| Compound | Symmetry | Functional | Result |
|---|---|---|---|
| PdCu3Zn4 | I4/mmm | r²SCAN | nearest neighbours (Cu–Zn) 2.53 Å; nearest neighbours (Pd–Zn) 2.61 Å |
| CaV4S8 | Cm | r²SCAN | nearest neighbours (V–S) 2.21 Å; nearest neighbours (Ca–S) 2.73 Å |
| Pb3O2(OH)Cl | Pmc21 | r²SCAN+rVV10 | nearest neighbours (O–H) 0.97 Å; nearest neighbours (Pb–O) 2.19 Å; nearest neighbours (H–Cl) 2.21 Å |
| Mg3Ni5O8 | R-3m | r²SCAN+U | nearest neighbours (Mg–O) 2.09 Å; nearest neighbours (Ni–O) 2.10 Å |